First-principles data

According to DFT-HSE06, interstitial H near the interface of SiO2 on Si(111) (9.0 Å into the Si from interface 2, bonded to 2 Si at charge +1, bonded to 1 Si at charge -1) (remark: one site in one model) has a H–Si bond length, the shortest bond of the H atom, in charge state -1 of 1.717 Å.